First-principles data

Formula & Symmetry & System & Method & Result \\
\hline
TiZn2In & No. 123 & - & r2SCAN & magnetization M 0.00 μB/atom \\
BiNb2O6F & No. 74 & - & r2SCAN & V/N 14.3 A^3/atom \\
TiVW2 & No. 225 & - & r2SCAN & bulk elastic modulus 228 GPa \\
CaGe & No. 63 & - & r2SCAN & magnetization M 0.00 μB/atom \\
Fe3Al2Si & No. 164 & - & r2SCAN & formation energy -0.20 eV per atom \\
La2Rh2Au & Cmmm & - & r2SCAN & V/N 23.2 A^3/atom \\
Ni9Si2Sb & No. 123 & - & r2SCAN & formation energy -0.31 eV per atom \\
V6NiGa & No. 200 & (321) surface & r2SCAN & γ_surf 2.52 J m⁻² \\